DFT results

When the perovskite modification of PbTiO3 ((001) film at +2% biaxial strain, space group Amm2, pseudocubic axes a ≤ b) is calculated with PBEsol on r2SCAN+rVV10 geometries (remark: not checked against measurements), the ⟨Z*aa⟩ of Pb is 3.68 e, the mean Pb BEC along b is 3.68 e, the mean Born effective charge Z*cc of Pb is 3.76 e, the ⟨Z*aa⟩ of Ti is 5.51 e, the mean Ti BEC along b is 5.51 e and the mean Born effective charge Z*cc of Ti is 6.28 e.